With HSE06+D3, we obtain for SmSbS3 (Pnma) (remark: 4f levels left out) a calculated minimum direct band gap of 1.60 eV. Calculations on Sc5MgOs4 (P4/m) with DFT (r2SCAN) yield an enthalpy of formation of -0.36 eV/atom.